PBEsol run on GaLuRb2Br6 [R-3] finished: volume = 34.9 Å³/atom
r²SCAN run on RuLa2Ca [R-3m] finished: density of states within about 0.2 eV of the Fermi level = 0.738 states/eV per atom, mean Fermi velocity = 3.154 10⁵ m/s
PBEsol run on Ga3Al3P2Sb4 [P3m1] finished: lowest optical phonon at the zone centre (negative if imaginary) = 30.19 cm⁻¹
HSE06 run on CrZrHfN3 [C2] finished: volume = 11.1 Å³/atom
HSE06 run on Rb4HCl2Br [P2/m], +1% uniaxial strain parallel to [100] finished: calculated smallest direct gap = 4.670 eV, energy relative to the unstrained cell = 0.181 meV/atom, uniaxial stress, positive in tension = 0.159 GPa
OFR2 run on TiWSi3C5 [P3m1] finished: volume = 11.4 Å³/atom
r²SCAN run on AgICl6 [Fm-3m] finished: density = 2.744 g/cm³, mean distance to the nearest neighbour = 2.529 Å, lattice constant a = 10.27 Å, mean distance from the Cl site to its first shell of neighbours = 2.516 Å
r²SCAN run on FeVSb [F-43m], +0.5% uniaxial strain parallel to [001] finished: energy relative to the unstrained cell = 0.308 meV/atom, uniaxial stress, positive in tension = 1.274 GPa
PBEsol run on Mo2WTaAs4 [Pmm2] finished: volume = 16.1 Å³/atom
PET-MAD-S 1.6 (machine-learned potential) run on Ba2RuRhPb2 [P-4m2] (remark: without LO-TO splitting) finished: highest zone-center phonon = 150 cm-1
r²SCAN run on ordered Cs1.5Rb0.5CuP [Pm], (100)-plane biaxial strain: -3.6% finished: lattice constant a = 6.609 Å, lattice constant b = 6.018 Å, lattice constant c = 6.752 Å, density = 4.424 g/cm³, mean distance to the nearest neighbour = 2.899 Å, shortest distance from Rb to its first shell of neighbours = 3.504 Å
PET-MAD-S 1.6 (machine-learned potential) run on AgPt4Ca [F-43m] finished: bulk modulus = 148 GPa
r²SCAN run on RhCuScSi2 [I-4m2] finished: lowest optical phonon at the zone centre (negative if imaginary) = 131.0 cm⁻¹
PET-MAD-S 1.6 (machine-learned potential) run on K2HSCl [P21/m] finished: shear modulus (Hill average) = 8.50 GPa, Young's modulus (Hill average) = 21.86 GPa, Poisson's ratio (Hill average) = 0.286, longitudinal speed of sound in a polycrystal = 3.916 km/s, transverse speed of sound in a polycrystal = 2.145 km/s, elastic Debye temperature = 239.2 K
BLYP run on CuPt5 [Cmmm] finished: volume = 16.0 Å³/atom
r²SCAN+rVV10 run on Sn3NbS2Se3 [P3m1] finished: density = 5.650 g/cm³, mean distance to the nearest neighbour = 2.612 Å, lattice constant a = 3.638 Å, lattice constant c = 19.23 Å, mean distance from the Nb site to its 3 nearest neighbours = 2.563 Å